{"formula": "4H-silicon carbide", "sg": "P6₃mc, hexagonal", "case": "C self-interstitial neighboring an interstitial O atom, overall spin moment 1 μB when the defect charge is -1, 0 μB when it is -2", "xc": "HISS + one-dimensional multiphonon theory with HSE06 coupling", "remark": "such values missed their lab check badly, and real capture can be far faster", "direct multiphonon electron capture cross-section at 300 K, charge state -1 [cm²]": 1.4e-18}